Al$_6$As$_3$SbP$_2$ (Cm, #8) / HSE06 / calculated maximum bandgap in the neighbourhood of the Fermi energy: 1.882 eV / calculated gap between the highest occupied and lowest unoccupied levels: 1.882 eV
Re$_2$AlB$_2$ (Cmmm, #65) / r²SCAN / a: 3.042 Å / b lattice parameter: 11.53 Å / c lattice constant: 3.024 Å
KYS$_2$(11$\bar{2}$0) surface (R$\bar{3}$m, #166), 4.1 Å film / HSE06 / E$_{vac}$ − E$_{VBM}$: 6.00 eV
Al$_3$InGa$_2$P$_3$As$_3$ (Cm, #8), Sn$_{P}$ (site 1 of 2), 1 in 9 / GGA-PBEsol / calculated maximum bandgap in the neighbourhood of the Fermi energy: 0.929 eV / calculated gap between the highest occupied and lowest unoccupied levels: 0.000 eV